Calculated properties

gaseous SiFClI2⁺, doublet, cation of: chlorofluorodiiodosilane | ωB97X-D3(BJ) | Cl Hirshfeld spin population 0.00 | Hirshfeld spin population on each I atom 0.50
gaseous MoO2ClI⁺, doublet, cation of: chloroiododioxomolybdenum | ωB97X-D3(BJ) | Cl Hirshfeld spin population 0.00 | I Hirshfeld spin population 0.95